- Ge5Si3 [Cm, no. 8], (010) biaxial strain, ε = -1%: GFN1-xTB (tight binding) lowest ω_opt(Γ) (< 0 if imaginary) 56.94 1/cm
- cubic Pt3Al, (110) biaxial strain, ε = +0.8%: DFT-PBEsol lowest ω_opt(Γ) (< 0 if imaginary) 96.09 1/cm
- AlB2-type HfB2 [P6/mmm], +0.75% biaxial strain in the (10-10) plane: hybrid DFT (HSE06) lowest ω_opt(Γ) (< 0 if imaginary) 442.8 1/cm
- InGaAl3N5 [R3m]: PET-MAD-S 1.6 (machine-learned potential) lowest ω_opt(Γ) (< 0 if imaginary) 75.79 1/cm
- chalcopyrite CdGeAs2 [I-42d], -3% uniaxial strain along [110]: DFT (r2SCAN) lowest ω_opt(Γ) (< 0 if imaginary) 45.32 1/cm
- Ba2VSbO6 [Fm-3m, no. 225]: PET-OMat-S (machine-learned potential) lowest ω_opt(Γ) (< 0 if imaginary) 118.2 1/cm
- BiInS3 [P21/m], -1.6% biaxial strain in the (010) plane: DFT-PBEsol lowest ω_opt(Γ) (< 0 if imaginary) 38.63 1/cm, average ε_∞ 10.51, mean long-wavelength refractive index 3.242
- TiRhPdAg [Pmmm]: PET-MAD-S 1.6 (machine-learned potential) lowest ω_opt(Γ) (< 0 if imaginary) 87.58 1/cm